{"formula": "Ca2LaTaO6", "sg": "R-3, rhombohedral", "xc": "B3LYP", "lowest optical phonon frequency at Γ (imaginary shown as negative) [cm-1]": 124.0}
{"formula": "CdCN2", "sg": "I-42d", "xc": "GGA-PBEsol", "E_form [eV/atom]": 0.09}
{"formula": "Ti2W3C2N3", "sg": "P-6m2", "xc": "GGA-PBEsol", "cell volume per atom [Å^3/atom]": 10.0}
{"formula": "CsLaO2", "sg": "R3m", "xc": "GGA-PBEsol", "elastic stiffness coefficient c33 [GPa]": 113.1, "elastic stiffness coefficient c44 [GPa]": 6.18, "ν_H": 0.350}
{"formula": "SnPt2Se6", "sg": "P-3m1, trigonal", "case": "+1.5% biaxial strain in the (0001) plane, other dimensions held", "xc": "r²SCAN+D3(BJ)", "mean nearest-neighbour (NN) spacing [Å]": 2.593, "shortest Se–X distance (X in the first shell) [Å]": 2.531, "largest Se–ligand distance in the first coordination shell [Å]": 2.712}
{"formula": "Sn3Bi2Se6", "sg": "P-31m, trigonal", "xc": "GGA-PBEsol", "E_form [eV/atom]": -0.35}
{"formula": "TaNb6Pd", "sg": "Pm-3, cubic", "xc": "MACE-MPA-0 (machine-learned potential)", "isotropic aggregate V_P [km/s]": 5.001, "S-wave velocity of the polycrystalline material [km/s]": 2.317, "Debye characteristic temperature from elastic data [K]": 296.0}
{"formula": "face-centered cubic platinum", "case": "+3% uniaxial strain along [111]", "xc": "SCAN+rVV10", "calculated VBM–CBM gap [eV]": 0.00, "experiment": "unstrained Pt (Fm-3m): band gap 0 eV (a metal, no gap)"}
{"formula": "BeCd2STe2", "sg": "I-4m2, tetragonal", "xc": "LDA", "Debye characteristic temperature from elastic data [K]": 228.1}
{"formula": "L12 Ni3In", "case": "+1% uniaxial strain along [110]", "xc": "GGA-PBEsol", "remark": "without LO-TO splitting", "ω_max(Γ) [cm-1]": 257}
{"formula": "Sr2BiSbO6", "sg": "R-3", "xc": "r²SCAN", "static k value": 29.8}
{"formula": "Ga2Al2B3As7", "sg": "I-4m2", "xc": "GGA-PBEsol", "elastic stiffness coefficient c13 [GPa]": 60.57, "elastic stiffness coefficient c33 [GPa]": 171.4, "elastic stiffness coefficient c44 [GPa]": 67.82, "ν_H": 0.237, "Vickers hardness (empirical model) [GPa]": 8.817, "isotropic aggregate V_P [km/s]": 5.936}
{"formula": "In2SnCl2Br2", "sg": "C2/m, monoclinic", "xc": "r²SCAN+rVV10", "remark": "doubtful", "directionally averaged hole effective mass (harmonic mean) [m0]": 0.705}
{"formula": "RuAgCu2", "sg": "Pmm2", "xc": "GGA-PBEsol", "bulk modulus [GPa]": 184}
{"formula": "Pd2Ga3", "sg": "P-3m1, trigonal", "xc": "MACE-MPA-0 (machine-learned potential)", "elastic stiffness coefficient c44 [GPa]": 27.69, "ν_H": 0.354, "isotropic aggregate V_P [km/s]": 4.177, "S-wave velocity of the polycrystalline material [km/s]": 1.984, "Debye characteristic temperature from elastic data [K]": 259.8}
{"formula": "Cd2HgSeTe2", "sg": "Imm2, orthorhombic", "xc": "GGA-PBEsol", "cell volume per atom [Å^3/atom]": 32.3}
{"formula": "Al3P2As", "sg": "I-4m2", "case": "+0.5% biaxial strain in the (001) plane", "xc": "GGA-PBEsol", "lowest optical phonon frequency at Γ (imaginary shown as negative) [cm-1]": 102.3, "isotropic average of the lattice thermal conductivity tensor at 300 K [W m⁻¹ K⁻¹]": 42.69, "κ_L perpendicular to c at 300 K [W m⁻¹ K⁻¹]": 48.48, "lattice thermal conductivity (κ_xx + κ_yy + κ_zz)/3 at 300 K with one isotope per element [W m⁻¹ K⁻¹]": 42.69}
{"formula": "Sr2PtI", "sg": "P21/m, monoclinic", "xc": "r²SCAN", "E_form [eV/atom]": -1.30}
{"formula": "CuHg2AlSe4", "sg": "I-4", "xc": "SevenNet-l3i5 (machine-learned potential)", "E_form [eV/atom]": -0.43}
{"formula": "Ge3S2Se4", "sg": "P3m1", "xc": "rVV10", "E_form [eV/atom]": -0.13}
{"formula": "Sb2Te2SeS", "sg": "P-1", "xc": "HSE", "remark": "doubtful: the cells may differ in a second way, such as a distortion that only some of them made, so their differences needn't come from the stated change", "energy of mixing ΔE_mix (reference states: SbTeSe and SbTeS, both in space group C2/m) [meV per atom]": -9.394}
{"formula": "ZnAl2SnBi4", "sg": "I-42m, tetragonal", "xc": "TASK", "electronic density of states near the Fermi level (within about 0.2 eV) [states/eV per atom]": 0.010}
{"formula": "Li2HgSe", "sg": "Fm-3m, cubic", "xc": "vdW-DF", "E_form [eV/atom]": -0.95}
{"formula": "LiCdTeI", "sg": "R3m, rhombohedral", "xc": "mTASK", "remark": "doubtful", "directionally averaged hole effective mass (harmonic mean) [m0]": 0.353}